When the surface reaction CH$_3$OH_ads → CH$_2$OH_ads + H_ads on Al$_3$Sc(111), Al/Sc termination is calculated with r2SCAN+rVV10//rev-vdW-DF2 (remark: the same calculation in rev-vdW-DF2 missed its lab check), the forward barrier E$_a$,fwd, referenced to the adsorbed reactant is 1.57 eV and the E$_{TS}$ − E(gas-phase reactant) is 0.59 eV.